Simulation summary

With DFT-r2SCAN, we obtain for La3ScGe3 (space group Pnma, #62) a formation enthalpy of -0.9 eV atom⁻¹.